Simulation summary

Q: What does DFT (PBEsol) give for Ni2In3 in P-3m1 (+0.75% uniaxial strain along [11-20])?
A: The electronic density of states near the Fermi level (within about 0.2 eV) is 0.337 states/eV per atom, the E_strain is 0.364 meV atom⁻¹ and the uniaxial stress (tension positive) is 0.899 GPa.

Task: estimate the DFT (r2SCAN) result for GaSi in I4̄m2.
Answer: electronic density of states near the Fermi level (within about 0.2 eV) 0.415 states/eV per atom and avg. Fermi velocity v_F 11.70 10⁵ m/s